First-principles data

When gaseous RuMe2⁺ (cation of: dimethylruthenium) is calculated with ωB97M-V//ωB97X-D3(BJ), the ground-state multiplicity is 4. We ran ωB97M-V//PBE0-D3(BJ) on gaseous Ru(tmm)(CO)3 (tmm: trimethylenemethane) and found that its spin multiplicity of the ground state is 1. When gaseous Hf(SH)⁺ (cation of: (sulfanyl)hafnium) is calculated with ωB97M-V//ωB97X-D3(BJ) (remark: spin-contaminated), the ground-state multiplicity is 1. When gaseous VH4 is calculated with ωB97M-V//PBE0-D3(BJ), the spin multiplicity of the ground state is 2. We ran ωB97M-V//ωB97X-D3(BJ) on gaseous RhHF2 (name: difluorohydridorhodium) and found that its ground-state multiplicity is 3. We ran ωB97M-V//ωB97X-D3(BJ) on gaseous MoClBr (name: bromochloromolybdenum) and found that its ground-state multiplicity is 5. When gaseous Bi(OtBu)⁻ (anion of: (tert-butoxo)bismuth) is calculated with ωB97M-V//ωB97X-D3(BJ), the ground-state multiplicity is 2. When gaseous MnI(CO)4⁺ (cation of: tetracarbonyliodomanganese) is calculated with ωB97M-V//ωB97X-D3(BJ) (remark: a ground state's spin is unsure), the ground-state multiplicity is 6. When gaseous PdS (name: palladium monosulfide) is calculated with ωB97M-V//ωB97X-D3(BJ), the ground-state multiplicity is 3. When gaseous MoCl2(OEt) (name: dichloro(ethoxo)molybdenum) is calculated with ωB97M-V//ωB97X-D3(BJ), the ground-state multiplicity is 4. We ran ωB97M-V//ωB97X-D3(BJ) on gaseous SnCl(OEt) (name: chloro(ethoxo)tin) and found that its ground-state multiplicity is 1. We ran ωB97M-V//ωB97X-D3(BJ) on gaseous Te(NMe2)⁺ (cation of: (dimethylamido)tellurium) (remark: spin-contaminated) and found that its ground-state multiplicity is 1. When gaseous LaCp2⁻ (anion of: bis(cyclopentadienyl)lanthanum) is calculated with ωB97M-V//ωB97X-D3(BJ) (remark: a ground state's spin is unsure; spin-contaminated), the ground-state multiplicity is 1. When gaseous BiOF (name: fluorooxobismuth) is calculated with ωB97M-V//ωB97X-D3(BJ), the ground-state multiplicity is 1. When gaseous MoSF2⁻ (anion of: difluorosulfidomolybdenum) is calculated with ωB97M-V//ωB97X-D3(BJ), the ground-state multiplicity is 4. We ran ωB97M-V//ωB97X-D3(BJ) on gaseous PtBr2(CO) (name: dibromo(carbonyl)platinum) and found that its ground-state multiplicity is 1.